r2SCAN with HSE06's shift run on amorphous Ge36As29Se35 (remark: a learned potential made the glass) finished: RI at 1550 nm = 3.749
r2SCAN with HSE06's shift run on amorphous Ga₂₄Ge₃₄Se₄₂ (remark: a learned potential made the glass) finished: RI at 1550 nm = 3.668
r2SCAN with HSE06's shift run on amorphous As₁₇Sb₂₇Se₆Te₅₀ (remark: a learned potential made the glass) finished: RI at 1550 nm = 4.745
r2SCAN with HSE06's shift run on amorphous Ge₄₄In₁₈Te₃₈ (remark: a learned potential made the glass) finished: RI at 1550 nm = 4.885